DFT results

Q: What does PET-OMAD-S (machine-learned potential) give for orthorhombic Ba₃ZrTi₂O₉ (space group #25)?
A: The cell volume per atom is 13.5 Å³/atom.

Q: What does DFT (PBE) give for hexagonal HfTiN₂ (space group #187) (keeping the HfZrN₂ lattice)?
A: The mean nearest-neighbor separation is 2.277 angstrom and the average of the 6 shortest interatomic distances from the Ti site is 2.268 angstrom.